Crystal; Space group; Functional; Magnetic moment [μB per atom]
monoclinic LiUBr6; #15; r2SCAN+rVV10; 0.00
orthorhombic Ca6PdZn2; #71; r2SCAN; 0.01
tetragonal Y3AgAl2; #123; r2SCAN; 0.00
triclinic C4N5S3; #2; r2SCAN+rVV10; 0.00
C6H6CoNO3P; P-1; r2SCAN+rVV10; 0.00
NiIr; P4/nmm; r2SCAN; 0.00
monoclinic Sc5Au; #12; r2SCAN; 0.30
tetragonal LuZrSb; #139; r2SCAN; 0.04
orthorhombic MnNpSn2S5; #36; r2SCAN+rVV10; 0.00
Cu2MnInS4; I-42m; r2SCAN; 0.50
Cs3ScNp2Te6; C2/m; r2SCAN+rVV10; 0.67
monoclinic CeBiCl6; #12; r2SCAN+rVV10; 0.12